{"compound": "alpha-titanium", "system": "+0.5% strain applied along the [1-100] axis", "method": "DFT-r2SCAN", "remark": "doubtful", "Fermi velocity averaged over the Fermi surface [10⁵ m/s]": 2.946}
{"compound": "BInP2", "space_group": "P-6m2", "method": "rVV10", "Fermi velocity averaged over the Fermi surface [10⁵ m/s]": 2.966}
{"compound": "L12 GeNi3", "space_group": "Pm-3m", "method": "MS2", "Fermi velocity averaged over the Fermi surface [10⁵ m/s]": 1.778}
{"compound": "rock-salt zirconium nitride", "method": "DFT-PBE", "remark": "doubtful", "Fermi velocity averaged over the Fermi surface [10⁵ m/s]": 10.06}